We ran PET-MAD-S 1.6 (machine-learned potential) on In4Al2P3Sb3 (Cm) and found that its VRH shear modulus G is 26.02 GPa, its aggregate Young's modulus Y (VRH) is 67.50 GPa, its ν_H is 0.297 and its empirical Vickers hardness estimate is 3.929 GPa.
We ran PBE+D3(BJ) on a nanosheet of α-bismuth selenide (2 layers) and found that its ionization potential is 5.6 eV.
When Ga_Al (site 3 of 3) in Al3BAs4 (R3m) (1 in 12) is calculated with GLLB-SC, the calculated max. energy gap near E_F is 0.695 eV and the calculated energy gap between occupied and unoccupied states is 0.695 eV.
We ran DFT-LDA on Se_i^{0} in Zn6S2Se3Te (Pm) (24-atom cell, from the pure elements) (remark: doubtful: it includes the strain energy of another functional's geometry) and found that its energy of formation is 1.8 eV.